Crystal; Space group; System; Theory; Volume [Å³ per atom]
TaTi2SiC4; P3m1, No. 156; -3% equibiaxial strain in (10-10); r2SCAN+rVV10; 12.2
H5NCl2; Imm2, No. 44; -; HSE06+D3(BJ); 13.6
BaPbHfNbO6; P4/nmm, No. 129; -; r²SCAN; 13.9
La2Ni2Au; Cmmm, No. 65; -2.4% equibiaxial strain in (001); r²SCAN; 20.9
TiOsFeAl; F-43m; -; WC; 13.2
Ru5Pt2Ni; R-3m, No. 166; -; GGA-PBEsol; 13.8
YbAg2P2; P-3m1, No. 164; -; mBEEF; 19.8
ordered Mg0.25Hg0.75Te; P-4m2, No. 115; -; PET-OMat-S (machine-learned potential); 36.3
Hg7Se5Te2; R3m, No. 160; -0.75% equibiaxial strain in (0001); Stillinger-Weber (force field); 29.4
InAl2GaSb3As; Pm, No. 6; -; r²SCAN; 29.0
MgLa4Ag2Zn; R-3m, No. 166; -0.5% [0001] uniaxial strain; r²SCAN; 28.3
ZrCo2Sb2; P-3m1, No. 164; -; AM05; 17.7
CsRbNaYCl6; F-43m, No. 216; -0.8% equibiaxial strain in (001); LDA; 26.9
Ag2CuSn; P4/mmm, No. 123; -; r²SCAN; 17.3
Ba5SrLa2In8; I4/mmm, No. 139; -1% equibiaxial strain in (100); HSE03; 35.6
MgV2O5; Cmcm, No. 63; -; GGA-PBEsol; 12.6
Ba2ZnSeO6; Fm-3m, No. 225; +2.4% [001] uniaxial strain; BEEF-vdW; 13.4
CSe2; P4_2/mnm, No. 136; under an applied pressure of 1.5 GPa; rVV10; 25.9
Au2Mg; P6_3/mmc, No. 194; -; r²SCAN; 17.4
HgZn3S3Te; R3m; +0.8% biaxial strain in the (0001) plane; PET-MAD-S 1.6 (machine-learned potential); 23.2
HfV3S5Te3; P3m1, No. 156; -; rev-vdW-DF2; 20.8
Ca2ZrTaO6; Fm-3m, No. 225; -; SevenNet-l3i5 (machine-learned potential); 13.7
Pd6Ge2Si; P-62m; -; rMS-RPBEl; 14.6
ZrIr2Au; P4/mmm, No. 123; -2% [001] uniaxial strain; r²SCAN; 16.1